With MS-B86bl, we obtain for tetragonal MgScZr2C (#123) a density of states within about 0.2 eV of the Fermi level of 0.549 states/eV per atom.
With HISS, we obtain for trigonal NbVW (#164) (+3.6% shear strain between [0001] and [1-100]) (remark: doubtful: it relaxed to a cell whose proportions differ from the given one's by over 8%) a calculated band gap of 0.00 eV.
With r2SCAN, we obtain for tetragonal YInSc2Te2 (#99) (+1.6% biaxial strain in the (001) plane) a lattice constant a of 4.502 Å, a lattice constant c of 8.006 Å, a density of 5.617 g/cm³, a mean distance to the nearest neighbour of 3.044 Å, a shortest distance from In to its first shell of neighbours of 3.271 Å and a longest distance from In to its first shell of neighbours of 4.011 Å.
Calculations on hexagonal La2Zn2GeSn (#187) with HSE06 yield a formation energy of -0.74 eV/atom.
With HSE06, we obtain for rhombohedral Er2BiTe (#166) a density of states within about 0.2 eV of the Fermi level of 0.392 states/eV per atom, a spin polarisation near the Fermi level of -9.03 % and a largest spin moment on one atom of 3.017 μB.
Calculations on trigonal KNaAg2Te2 (#164) with r2SCAN yield a lattice constant a of 4.778 Å, a lattice constant c of 8.681 Å, a density of 5.157 g/cm³ and a mean distance to the nearest neighbour of 2.994 Å.
Calculations on Mg3BeN2O (P4/mmm) with r2SCAN yield a volume of 10.2 Å³/atom.
Calculations on tetragonal CdFe2SiP (#107) with r2SCAN yield a lattice constant a of 3.882 Å, a lattice constant c of 8.982 Å, a density of 6.948 g/cm³ and a mean distance to the nearest neighbour of 2.359 Å.
With r2SCAN+rVV10, we obtain for tetragonal Hf3TaPd2 (#99) a density of states within about 0.2 eV of the Fermi level of 0.605 states/eV per atom.
With r2SCAN+rVV10, we obtain for orthorhombic CaSnO3 (calcium stannate) (#63) a calculated smallest direct gap of 3.213 eV.
Calculations on monoclinic SnZnS2 (#5) with PBEsol yield a static dielectric constant of 18.6.
Calculations on rhombohedral Al2CO (aluminum monoxycarbide) (#166) (+2% biaxial strain in the (11-20) plane) with MACE-MPA-0 (machine-learned potential) yield a volume of 10.6 Å³/atom.
With vdW-DF-C09, we obtain for hexagonal MgPd2In3 (#191) a density of states within about 0.2 eV of the Fermi level of 0.375 states/eV per atom.
Calculations on monoclinic K2HSCl (#11) with LDA yield a volume of 23.7 Å³/atom.
With HISS, we obtain for monoclinic ZrNbSi2 (#11) a density of states within about 0.2 eV of the Fermi level of 0.345 states/eV per atom.
With PET-MAD-S 1.6 (machine-learned potential), we obtain for wurtzite beryllium oxide (+1% biaxial strain in the (10-10) plane) an energy relative to the unstrained cell of 2.240 meV/atom and a mean in-plane stress, positive in tension of 5.010 GPa.